[DFT (PBEsol)] sphalerite-type GaN with Mg and Ta occupying 16.7% and 8.33% of the cation sublattice, respectively, σ = 0, single SQS configuration, Ga₃₆Mg₈Ta₄N₄₈ (remark: not checked against measurements): energy relative to the wurtzite phase = 74.6 meV per formula unit
[r2SCAN+rVV10] O vacancy near the interface of orthorhombic HfO₂(100) on amorphous SiO₂, 3.0 Å into the orthorhombic HfO2 from interface 1, total charge 0, reaction: among the atoms of the O vacancy + H2, a step that breaks Hf-H and forms Hf-H and Hf-H (remark: one path at one site in one model; a more direct path may be much lower; a doubtful saddle; no saddle lies above both ends; not checked against measurements): energy of the transition state relative to the neutral site alone and H2 in the gas = -0.65 eV
[RPBE] a single Ag adatom at an A step (with a square microfacet) of Al(111) (remark: the same calculation in r2SCAN+rVV10 missed its lab check on metal adatoms): adsorption energy at the step's foot, from the free atom (negative if bound) = -2.259 eV
[r2SCAN meta-GGA] ZrSi (Cmcm), interstitial C next to a vacancy of Zr: relaxation volume (192-site supercell) = -0.1 Å³, distance from the defect atom to the nearest Si atom = 1.97 Å, distance from the C defect atom to the center of the vacant site = 1.81 Å, Bader charge of the C defect atom = -2.15 e
[r2SCAN+rVV10] yttrium and chlorine co-doped monoclinic ZrO₂ (P21/c) with cation-site and anion-site dopant fractions of 6.25% and 3.12% respectively, σ = 0, single SQS configuration, Zr₃₀Y₂O₆₂Cl₂: mean Born effective charge of Y = 3.98 e, mean Born effective charge of Zr = 5.28 e, mean Born effective charge of O = -2.64 e, mean Born effective charge of Cl = -1.22 e
[LAK on r2SCAN geometries] amorphous mixed oxide of indium, gallium and zinc in the atomic proportions 1:4:1, Ga atom (bonded to 5 O; 2.80 Å from the defect) at interstitial H (charge -1; as H on metal; nearest metals Ga at 1.7 Å, Zn at 1.8 Å, Ga at 2.8 Å, Ga at 3.0 Å and Ga at 3.1 Å) (remark: such values missed their lab check; a learned potential made the glass; usually not the lowest form at this charge): quadrupole coupling C_Q of ⁷¹Ga = -14.7 MHz
[PBE0-D3(BJ)/SMD//B3LYP-D4] aq. H₂O₂ oxidation of Al(OH)₂(H₂O)-NH₂ (Al-N bond, AlN cluster model), multistep oxidation in 1 M etchant with 3 extra explicit solvent waters (remark: this method missed its lab check; includes the metal's uptake of water; the metal may hold too few waters): Gibbs energy of the reactant complex relative to the separated reactants (25 °C) = 5.5 kJ/mol, Gibbs energy of the first transition state relative to the separated reactants (Al-O forms and 2 H transfers, 25 °C) = 42.7 kJ/mol, Gibbs energy of the intermediate relative to the separated reactants (with the bond whole and a new group other than water on the metal, 25 °C) = 22.1 kJ/mol, Gibbs energy of the second transition state relative to the separated reactants (N-O forms, Al-N breaks, O-O breaks and H transfer, 25 °C) = 134.6 kJ/mol, Gibbs energy of the product complex relative to the separated reactants (25 °C) = -99.8 kJ/mol
[PW6B95-D3(BJ)//ωB97X-D3(BJ)] the gas-phase protolysis MoH2Cp2 + H2O2 → MoH(OOH)Cp2 + H2 (remark: the same calculation in ωB97M-V missed its lab check on activation energies): activation enthalpy at 298 K (from separated reactants, singlet path) = 186.8 kJ/mol
[LAK on r2SCAN geometries] amorphous Ga-Zn oxide (Ga:Zn = 1:2), Zn atom (bonded to 4 O; 2.84 Å from the defect) at an O vacancy (charge +2; the missing O was bonded to 4 Zn; nearest metals Zn at 2.4 Å, Zn at 2.5 Å, Zn at 2.7 Å, Zn at 2.8 Å and Zn at 3.2 Å) (remark: such values missed their lab check; a learned potential made the glass): quadrupole coupling C_Q of ⁶⁷Zn = 23.8 MHz
[r2SCAN meta-GGA] GaN (hexagonal, P63mc) with 6.25% Ca occupancy on the Ga site (2.7×10²¹ cm⁻³), periodic doping, neutral charge state, lattice vectors held at pristine r2SCAN values, 3m symmetry at the dopant (remark: not checked against measurements): mean nearest-neighbor distance of Ca = 2.183 Å, shortest nearest-neighbor distance of Ca = 2.174 Å, longest nearest-neighbor distance of Ca = 2.212 Å, displacement of Ca from the lattice site = 0.03 Å, magnetic moment per dopant = 1 μB, mean nearest-neighbor distance of the replaced atom in the undoped host = 1.948 Å
[DD-PBE0 on HSE06 geometries] A-La₂O₃, complex of a vacant La site and Hf on the La site, charge -1, spin 1/2, about C1 symmetry, nucleus: La with 7 O at 2.38 to 2.79 Å, 2.57 Å from the atom with the most spin (remark: this charge is never the stable one; not fully relaxed; the isotropic part lacks core polarization): isotropic ¹³⁹La hyperfine coupling a = -11.3 MHz, axial ¹³⁹La hyperfine coupling b (A∥ = a + 2b) = 1.34 MHz
[r2SCAN on r2SCAN+rVV10 geometries] C-type (bixbyite) In₂O₃(111) without adsorbates, Cl atom (in ClF; bonded to F, and to O of the surface) of reacted ClF3 (split into ClF2 (on In and O) and F (on In)), surface coverage 0.56 nm⁻² (remark: other products may be lower): Bader charge of Cl (ground state) = 1.21 e
[PBEsol on r2SCAN geometries] an extra Ir atom in amorphous Na2Si2O5, mean over cells' lowest sites (remark: not checked against measurements; a learned potential made the glass): transition level above valence band (+3/+2) = 0.35 eV, transition level above valence band (+2/+1) = 1.83 eV, transition level above valence band (+1/0) = 2.33 eV, transition level above valence band (0/-1) = 2.46 eV
[r2SCAN meta-GGA] an extra Ni atom in amorphous ZrSiO4, charge 0, mean over cells (remark: a learned potential made the glass): Bader charge of Ni (at the start of migration) = 0.29 e, net spin moment (at the start of migration) = 0.0 μB, distance from Ni to its nearest atom (at the start of migration) = 1.82 Å, strain energy of the glass (at the start of migration) = 0.82 eV
[optB86b-vdW on r2SCAN geometries] trigonal Ta₂C (P-3m1), Be diffusion by exchange with a vacancy, substitutional on the Ta site, paired with V_Ta (remark: not checked against measurements): solute-vacancy binding energy (positive if they attract) = 0.97 eV
[HSE06 on r2SCAN geometries] amorphous mixed oxide of indium, gallium and zinc in the atomic proportions 10:1:1, O atom (bonded to 3 In; 2.80 Å from the defect) at an O vacancy holding one H (charge +1; as H on metal; the missing O was bonded to 4 In; nearest metals In at 2.1 Å, In at 2.1 Å, In at 2.5 Å, In at 2.9 Å and Zn at 3.7 Å) (remark: such values missed their lab check; a learned potential made the glass; the sign means little, as η is near 1): quadrupole coupling C_Q of ¹⁷O = 3.28 MHz
[harmonic transition-state theory on optB88-vdW//rev-vdW-DF2] dissociation of adsorbed Si₃H₈ into adsorbed SiH₃SiH₂ and SiH₃ on the Si-terminated (112) surface of tetragonal WSi₂ carrying 6.4 Br atoms per nm², surface cell area 1.24 nm² (remark: the same calculation in rev-vdW-DF2 missed its lab check on clean surfaces' barriers; the layer has a lower arrangement that the search missed; the surface itself rearranges; the layer rearranges into a higher form than its reference, and a lower one may exist; DFT didn't follow the whole path): log10 of the reaction probability per collision from the gas (300 °C, if the layer doesn't block it) = -16.6
[HSE06 hybrid DFT] ordered Hf₀.₅Zr₀.₅O₂ (Pc), complex of interstitial O and Si on the Hf site, polar orthorhombic phase, Hf and Zr in alternate (001) planes, charge -1, spin 1/2, about C1 symmetry, nucleus: Hf with 7 O at 2.04 to 2.22 Å, 3.42 Å from the atom with the most spin (remark: this charge is never the stable one): net spin on the atom (in its Voronoi cell) = 0.003 electrons, net d spin on the atom (in its PAW sphere) = 0.001 electrons
[r2SCAN meta-GGA] amorphous In-Ga-O with In:Ga = 1:5, Ga atom (bonded to 5 O; 3.88 Å from the defect) (the lower in shift of 2 such) at an O vacancy (charge 0; the missing O was bonded to 3 Ga; nearest metals Ga at 1.4 Å, Ga at 1.6 Å, Ga at 2.8 Å, Ga at 3.2 Å and Ga at 3.4 Å) (remark: not checked against measurements; a learned potential made the glass; with the core hole its sign may differ): initial-state Ga 1s binding-energy shift (relative to its element's mean in the defect-free film) = -0.01 eV, initial-state Ga 1s binding-energy shift (relative to the same atom without the defect) = -0.09 eV
[a mean-field microkinetic model on r2SCAN+rVV10//rev-vdW-DF2 (worse than guessing on published processes)] thermal ALD of CuAl2 on Al/Cu-terminated θ-CuAl2(101) from [Cu(iPr-amd)]2, then AlH(CH3)2, doses: 10 Pa for 2 s then 100 Pa for 10 s, with 5 s purges, iPr-amd: N,N'-diisopropylacetamidinate (remark: this model missed its lab check; growth from the precursor alone may be false; the precursor already loosens a ligand as it lands; the model has no sink for the precursor's carbon, so any that stays limits growth; saturation is unsure, as dense layers rebuild the surface; unlimited, CVD-like growth from an endless supply of gas, off the film's composition, with solid AlN favoured; the amount may depend on the film's assumed reach; the co-reactant alone keeps depositing its own metal): net Al growth per cycle (200 °C) = 130000 atoms/nm², net Cu growth per cycle (200 °C) = 44 atoms/nm²
[r2SCAN+rVV10] clean ZnS(110) in the B3 (zinc-blende) structure, etch step *Zn + *SH + HCl(g) → *Zn-Cl + H2S(g) (HCl turning SH into H2S; once the site has reacted with 1 HCl), 1.22 nm² surface cell (remark: not checked against measurements; a barrierless path may exist; the product is barely a minimum): reverse barrier (from the adsorbed products) = 0.01 eV
[r2SCAN+rVV10] tetragonal ordered Ga₀.₅Al₀.₅Sb (P-4m2), Ag on the Ga site, ordered alloy: distance from the Ag atom to its nearest neighbour, Sb (charge 0) = 2.67 Å, displacement of the Ag atom from the lattice site (charge 0) = 0.02 Å, distance from the Ag atom to its nearest neighbour, Sb (charge -1) = 2.67 Å, displacement of the Ag atom from the lattice site (charge -1) = 0.01 Å, distance from the Ag atom to its nearest neighbour, Sb (charge -2) = 2.67 Å, displacement of the Ag atom from the lattice site (charge -2) = 0.02 Å
[DFT (PBEsol)] adsorbed rhenium cluster of 5 atoms on the clean Ta-terminated θ-TaN(0001) surface, lowest-energy 2D structure, lying flat: shortest Re-Re distance within the cluster = 2.44 Å, shortest distance to a surface Ta atom = 2.49 Å, net Bader charge on the cluster = -2.66 e, net Hirshfeld spin moment on the cluster = 0.0 μB, adhesion energy against the free cluster frozen in this shape (positive if bound) = 23.04 eV
[PBE0-D3(BJ) on r2SCAN+rVV10 geometries] amorphous SiO₂ (low density), reaction Si-O + NH3 → Si-NH2 + H-O of one molecule with one Si-O bond, a single typical 1.61 Å bond between the attacked Si (bound to 4 O) and the leaving O (bound to 2 Si, bond angle 146°) (remark: not checked against measurements; the glass is a bond-switching model; the starting state may be no true minimum): energy of the molecule beside the bond before it reacts (relative to the free gas and the empty glass) = -0.42 eV